Computed values

Compound & Symmetry & Case & Functional & Remark & Result \\
\hline
wurtzite ZnO & P63mc & Ir on Zn's site, charge +1, spin 1, about Cs symmetry, nucleus: O with 4 Zn at 1.95 to 1.97 Å, 4.97 Å from the atom with the most spin, mean of 2 alike & HSE06 & - & Fermi contact hyperfine coupling a_iso of ¹⁷O -2.11 MHz; A_dip(¹⁷O) (A∥ = A_iso + 2A_dip) -0.45 MHz; eQV_zz/h at the ¹⁷O nucleus -0.45 MHz; quadrupole asymmetry parameter 0.84; N↑ − N↓ in the atom's Voronoi cell 0.005 electrons; Np↑ − Np↓ in the atom's PAW sphere 0.004 electrons \\
the reaction WCl6(g) + (CH3)3CNH2(g) → W(s) + CH3CCH(g) + HCN(g) + 6 HCl(g) & - & - & RPBE//rev-vdW-DF2 & this method missed its lab check, putting depositions too far uphill & electronic contribution to the reaction energy 5.59 eV; reaction Gibbs energy at 200 °C with all gaseous species at partial pressures of 1 bar 0.53 eV; reaction Gibbs energy at 300 °C with all gaseous species at partial pressures of 1 bar -0.35 eV; reaction Gibbs energy at 400 °C with all gaseous species at partial pressures of 1 bar -1.24 eV \\